Simulation summary

compound  space group  functional  heat of formation [eV/atom]  experimental value
RbRuBr3  Pm-3m, No. 221  r²SCAN+rVV10  -0.78  -
matlockite-type barium hydride chloride  -  DFT-PBE  -1.62  -
YbFe4Al8  I4/mmm, No. 139  DFT-r2SCAN  -0.35  -
ferruccite (sodium borofluoride)  Cmcm, No. 63  DFT-r2SCAN  -3.17  formation enthalpy -3.1865 eV/atom (298 K)